{"compound": "WSSe", "system": "neutral antisite S on the Se sublattice (SSe) in a sheet, 36-atom simulation cell", "method": "r2SCAN meta-GGA", "remark": "doubtful", "ionization potential [eV]": 5.33}
{"compound": "zinc-blende AlP", "space_group": "F-43m", "system": "(110) surface, 3.9 Å film", "method": "r2SCAN0", "ionization potential [eV]": 7.10}
{"compound": "Cs4HfZrI7Br5", "space_group": "P1", "method": "r2SCAN meta-GGA", "remark": "doubtful: it includes the strain energy of another functional's geometry", "energy of formation [eV per atom]": -1.79}
{"compound": "YNi2B2C (yttrium nickel borocarbide)", "space_group": "I4/mmm", "system": "(100)-oriented surface, 7.1 Å thick film", "method": "DFT (PBE)", "surface energy [J/m²]": 2.13}
{"compound": "Li2GaAlO4", "space_group": "C2/m", "method": "SevenNet-0 (machine-learned potential)", "energy of formation [eV per atom]": -2.37}
{"compound": "Cs2MnF6", "space_group": "Fm-3m", "system": "neutral Cs vacancy, 36-atom cell", "method": "DFT (PBEsol)", "net spin moment of the cell [μB]": 11, "largest spin moment on one atom [μB]": 2.480}
{"compound": "moganite (SiO2)", "space_group": "C2/c", "system": "(001) surface, 3.4 Å film", "method": "AM05", "calculated band gap [eV]": 4.90, "experiment": "bulk SiO2 (amorphous, fused silica): band gap 9.0 eV (298 K)"}
{"compound": "AlBN2(010) surface", "space_group": "Cm", "system": "4.1 Å thick film", "method": "optB88-vdW", "calculated smallest direct gap [eV]": 1.480}
{"compound": "InGaPAs(010) surface", "space_group": "Cm", "system": "10.3 Å thick film", "method": "HSE06@PBE", "calculated band gap [eV]": 1.57}
{"compound": "Ag2S (silver sulphide)", "space_group": "Cmcm", "system": "Sb substituting for S (SbS), sublattice concentration 1/8", "method": "DFT (PBE)", "remark": "doubtful", "net spin moment of the cell [μB]": 0.164, "largest spin moment on one atom [μB]": 0.022}
{"compound": "GeBi2Te4", "space_group": "R-3m", "system": "2D form, 1 layer thick", "method": "rVV10", "cleavage energy [J/m²]": 0.42}
{"compound": "NbSnSeS3", "space_group": "Pm", "system": "2D form, 1 layer thick", "method": "DFT-LDA", "remark": "doubtful: it includes the strain energy of another functional's geometry", "cleavage energy [J/m²]": 0.29}